First-principles data

Li2B2S5 (space group Cmcm), Si_B defect, 1 of 8 replaced by PBEsol+D3(BJ) (remark: doubtful: it includes the strain energy of another functional's geometry) -> ΔE_sub 0.38 eV